DFT results

Ag3ScSb2S6 (R3), (11-23) surface by r2SCAN+rVV10 → surface energy 0.43 J/m²
Al$_4$IrRh$_3$Ba (P4/nmm, #129) by r2SCAN+rVV10 → volume 17.0 Å³ per atom